HSE06 run on monoclinic BaSrGe3 (C2/c) finished: electronic density of states near the Fermi level (within about 0.4 eV) = 0.408 states/eV per atom
LDA run on Cr2ZrS4, (001) film, about 11 Å thick (on the ordered crystal's own axes), with Te for the outermost S finished: electronic density of states near the Fermi level (within about 0.2 eV) = 0.624 states/eV per atom, degree of spin polarisation around E_F = 6.59 %, largest local spin magnetic moment μ_spin = 1.548 μB
HSE06 run on orthorhombic KScRu2O6(100) surface (Imm2), d_slab = 8.4 Å finished: ionization potential (IP) = 5.13 eV
PBEsol run on AgNi2GaF8 (Cmmm), (010) surface, 10.1 Å film finished: largest local spin magnetic moment μ_spin = 1.660 μB